Calculations on a pair made of substitutional germanium on the aluminum site and a vacant aluminum site in α-Al$_2$O$_3$ (charge +1, spin 3/2, about C3 symmetry, nucleus: Al with 6 O at 1.79 to 2.04 Å, 1.94 Å from the atom with the most spin, mean of 3 alike) with HSE06 (remark: a state with opposed spins is lower; the ground state is unsure; the isotropic part lacks core polarization) yield a principal ²⁷Al hyperfine value (smallest in size) of -4.61 MHz, a principal ²⁷Al hyperfine value (middle in size) of -5.89 MHz and a principal ²⁷Al hyperfine value (largest in size) of -6.12 MHz.